With r2SCAN, we obtain for RbBe2F5 [C2] a clamped-ion permittivity ε∞ computed with the r2SCAN functional of 1.78.

Calculations on AlCs3F6 [Fm-3m] with HSE06 yield a high-frequency relative permittivity of 2.14, a frequency of the lowest-lying optic mode at the zone centre of -39 cm-1 and a highest Γ-point phonon frequency including LO–TO splitting of 611 cm-1.

With r2SCAN, we obtain for Cu2O3Sr [Pmmm] a net magnetic moment μ of 0.00 Bohr magnetons per atom.

Calculations on Br4Cu3Rb [R32] with r2SCAN+rVV10 yield a ΔHf of -0.75 eV atom⁻¹.

Calculations on Ho2O2Te [I4/mmm] with r2SCAN yield a ΔHf of -3.30 eV atom⁻¹.

With HSE06, we obtain for KMoO6V [Cm] a calculated direct band gap of 4.31 eV.

Calculations on O4RhTa [I4_1md] with r2SCAN yield a shear modulus of 94 GPa and a Young modulus of 250 GPa.

Calculations on LuNaO2 [R-3m] with HSE06 yield a net magnetic moment μ of 0.00 Bohr magnetons per atom.

With isotropic Eliashberg theory in PBEsol, we obtain for In3Lu [Pm-3m] a superconducting Tc within the isotropic approximation to Eliashberg theory of 0.4 K. When it is measured, the superconducting temperature is 0.2 K (AuCu3 type).

Calculations on N2Sr [I4/mmm] with r2SCAN, from the optical spectrum yield an ωp,intra of 5.12 eV.

With strained cells' levels (r2SCAN, without spin-orbit coupling), we obtain for Ba2CdMgTe4 [Pmc2_1] (temperature: 300, bands: hse06, carriers: electrons, doping: 19) an electron deformation potential of 1.1 eV.

With LDA, we obtain for CaMoO6Te [P-42_1m] (compare: mixture) a DFT-LDA atomic volume of 13.35 Å^3/atom and an energy of formation ΔEf (DFT-LDA) of -2.277 eV atom⁻¹.

Calculations on Mg2Mo5N9Zn2 [P-6m2] with r2SCAN yield a net magnetic moment μ of 0.00 Bohr magnetons per atom.

With r2SCAN+rVV10 with independent particles and HSE06's gap, where absorption reaches 1 per μm, we obtain for FSbSe2Sr [P2_1/c] an E(α = 1 μm⁻¹) of 1.28 eV.

With r2SCAN, from the optical spectrum, we obtain for Au2Sr [Imma] an ωp,intra of 4.73 eV.

Calculations on AlCl4Li [I4_1/a] with r2SCAN+rVV10 yield a ΔHf of -1.95 eV atom⁻¹.

With DD-r2SCANH with spin-orbit coupling, we obtain for ISe2Tl5 [I4/mcm] a DD-r2SCANH minimum direct gap minus fundamental gap of 0.00 eV.

With PBEsol, we obtain for Ca2CdMg2 [I4/mmm] (wavelength: 532, thickness: 10) a CIELAB chroma C*ab of 7, a solar absorptivity of a planar surface of 24 %, a luminous transmittance in daylight (10 nm film) of 43 %, an energy width of the hyperbolic regime of 0.00 eV and a difference in %R between polarizations (λ = 532 nm) of 2 points.

Calculations on BaKNbO4 [Pnma] with DD-r2SCANH with spin-orbit coupling yield a calculated Eg of 7.40 eV.

With phonons alone in r2SCAN, at 300 K, we obtain for LaNiP [P63/mmc] an electron mean free path λ at 300 K (r2SCAN) of 4.8 nm.

With r2SCAN, we obtain for BO4Ta [I4_1/a] a crystal density of 8.71 g/cm³, a decomposition energy ΔEd (compound minus competing phases) of 208 meV atom⁻¹ and a cohesive energy per atom of 6.97 eV atom⁻¹. When BO4Ta (behierite, I41/amd) is measured, the density is 7.86 g/cm³.

With r2SCAN, we obtain for CuH2Ti2 [I4/mmm] a ΔHf of -0.33 eV atom⁻¹.

With HSE06, we obtain for MgO [Fm-3m] a calculated Eg of 6.56 eV. In the lab, MgO (Fm-3m) shows a band gap of 7.8 eV (direct).

With r2SCAN+rVV10, we obtain for YSeS [P4/nmm] a second-largest principal plasma energy ħω_p as a fraction of the largest of 1.

Calculations on GaZn3 [P6_3/mmc] with PBEsol yield a net magnetic moment μ of 0.00 Bohr magnetons per atom.

Calculations on CdO6Pt3 [Cmmm] with r2SCAN yield a crystal density of 11.23 g/cm³, a decomposition energy ΔEd (compound minus competing phases) of -60 meV atom⁻¹ and a cohesive energy per atom of 4.35 eV atom⁻¹.

Calculations on As2LaLi [P4/nmm] with r2SCAN yield a crystal density of 5.57 g/cm³, a decomposition energy ΔEd (compound minus competing phases) of 23 meV atom⁻¹ and a density of states at the Fermi level of 0.20 per eV per atom.

With r2SCAN+rVV10, we obtain for Ba3CTe [P4/mbm] a ΔHf of -0.50 eV atom⁻¹.

With r2SCAN, we obtain for SrGa2 [I41/amd] a net magnetic moment μ of 0.00 Bohr magnetons per atom.

Calculations on Pt2B [P4/mmm] (no spin) with r2SCAN yield a mean atomic volume of 13.3 Å^3/atom.

Calculations on Bi2SnTe4 [R-3m] (pair: Bi Sn) with PET-MAD, in a cluster expansion on structures that the potential relaxed and DFT didn't yield a disordering temperature T_dis (MLIP-CE) of 370 K, a T for full site disorder (MLIP-based CE) of 1410 K, a proportion of antisites at 1000 K predicted by a cluster expansion of machine learning interatomic potential energies of 57.1 % and an ordering energy ΔE_ord (CE trained on ML potential energies) of 10 meV atom⁻¹.

With r2SCAN, we obtain for BrCaCl [Pca2_1] a crystal density of 3.06 g/cm³, a decomposition energy ΔEd (compound minus competing phases) of 38 meV atom⁻¹ and a cohesive energy per atom of 4.06 eV atom⁻¹.